First-principles data

monoclinic CaMn4O6 (P21, No. 4) by r2SCAN+U => d_NN(Mn–O) 1.86 Å, d_NN(Ca–O) 2.26 Å